DFT (PBEsol) gives Si2GeSn in R-3m a formation energy of 0.1 eV per atom.

DFT-LDA gives NaLiZn2I6 in Cm (remark: doubtful: it includes the strain energy of another functional's geometry) a formation energy of -1.1 eV per atom.

PET-OMAD-S (machine-learned potential) predicts that La2Zn2Al4SiGe in Amm2 has a formation energy of -0.4 eV per atom.

r2SCAN+D3(BJ) predicts that Cd4MgBeSe5Te in No. 8 has a formation energy of -0.8 eV per atom.

LAK gives ZrCu2 in Cmcm (remark: doubtful: it includes the strain energy of another functional's geometry) a formation energy of 0.0 eV per atom.

RPA@r2SCAN gives Ti4Cu3Hg in No. 139 a formation energy of 0.0 eV per atom.

r2SCAN meta-GGA gives TaNi2Al in No. 225 a formation energy of -0.5 eV per atom.

PET-MAD-S 1.6 (machine-learned potential) predicts that Li2Ba2ZrS5 in No. 12 has a formation energy of -2.1 eV per atom.

DFT (PBEsol) gives Ta2MnVPt4 in No. 65 a formation energy of -0.6 eV per atom.

r2SCAN meta-GGA predicts that YTa2Rh3 in P4/mmm has a formation energy of -0.5 eV per atom.

DFT (PBEsol) gives ordered CaS0.25Se0.5Te0.25 in No. 115 a formation energy of -1.7 eV per atom.

vdW-DF3-opt2 predicts that AuCuSn in Imm2 (remark: doubtful: it includes the strain energy of another functional's geometry) has a formation energy of 0.0 eV per atom.

PET-OMat-S (machine-learned potential) gives Au2TiAl in No. 225 a formation energy of -0.5 eV per atom.

r2SCAN meta-GGA predicts that Rb2LiAlCl6 in No. 225 has a formation energy of -2.1 eV per atom.

rMS-RPBEl predicts that Ba2LaBiO6 in No. 225 has a formation energy of -2.2 eV per atom.

DFT (PBEsol) gives GeSnSeTe in R-3m a formation energy of -0.3 eV per atom.